Compound & Case & Functional & Remark & Energy relative to the wurtzite phase [meV per formula unit] \\
\hline
(Zn, Si)-codoped GaN in the rocksalt structure (8.33% and 8.33% of cation sites, respectively) & unstressed, disorder represented by a single Ga$_{40}$Zn$_{4}$Si$_{4}$N$_{48}$ quasirandom cell & LDA & the same calculation in r2SCAN+rVV10 missed its lab check & 817.1 \\
rock salt ZnO with Li on 8.33% of the cation sites and Ga on 8.33% of the cation sites & stress-free, one quasi-random Zn40Li4Ga4O48 cell & PBEsol & the same calculation in r2SCAN+rVV10 missed its lab check & 152.4 \\
B3-type ZnO with cation-site occupancies of 16.7% Na and 16.7% Al & unstressed, disorder represented by a single Zn$_{32}$Na$_{8}$Al$_{8}$O$_{48}$ quasirandom cell & LDA & not checked against measurements & -1.5 \\
zb-GaN:B with B on 8.33% of cation sites & unstressed, disorder represented by a single Ga$_{44}$B$_{4}$N$_{48}$ quasirandom cell & HSE06 on r2SCAN+rVV10 geometries & not checked against measurements & 16.1 \\
zinc blende GaN with Y on 50% of the cation sites & stress-free, one quasi-random Ga24Y24N48 cell & r2SCAN+rVV10 & not checked against measurements & 136.4 \\
B3 (zinc blende) AlN with compensating vacancy fractions of 2.08% on the cation site and 2.08% on the N site & fully relaxed Al$_{47}$N$_{47}$ supercell & LDA & not checked against measurements & 59.7 \\
B1-phase Ga$_{0.75}$Sc$_{0.25}$N with In occupying 4.17% of cation sites & unstressed, disorder represented by a single Ga$_{34}$Sc$_{12}$In$_{2}$N$_{48}$ quasirandom cell & HSE06 on r2SCAN+rVV10 geometries & the same calculation in r2SCAN+rVV10 missed its lab check & 533.9 \\
(Ca, Ge) co-doped layered hexagonal AlN with 12.5% Ca and 12.5% Ge on the cation sites, layers held flat & unstressed, disorder represented by a single Al$_{36}$Ca$_{6}$Ge$_{6}$N$_{48}$ quasirandom cell & r²SCAN & not checked against measurements & 281.3 \\
(Mg, Hf)-codoped AlN in the rocksalt structure (4.17% and 4.17% of cation sites, respectively) & unstressed, disorder represented by a single Al$_{44}$Mg$_{2}$Hf$_{2}$N$_{48}$ quasirandom cell & LDA & the same calculation in r2SCAN+rVV10 missed its lab check & 163.2 \\
layered hexagonal (held flat) Al0.83Sc0.17N with Lu on 8.33% of the cation sites & stress-free, one quasi-random Al36Sc8Lu4N48 cell & PBEsol & not checked against measurements & 99.7 \\
B1-phase AlN with Er occupying 8.33% of cation sites & unstressed, disorder represented by a single Al$_{44}$Er$_{4}$N$_{48}$ quasirandom cell & r2SCAN+rVV10 & this method missed its lab check & 332.9 \\
B1-phase GaN with Sc occupying 29.2% of cation sites & unstressed, disorder represented by a single Ga$_{34}$Sc$_{14}$N$_{48}$ quasirandom cell & r²SCAN & the same calculation in r2SCAN+rVV10 missed its lab check & 466.4 \\